Simulation summary

Al3InTe4 (space group Pm-3m) was studied in RPA@r2SCAN, where its formation energy referenced to the Fm-3m phases of InTe and AlTe equals 33.21 meV atom⁻¹.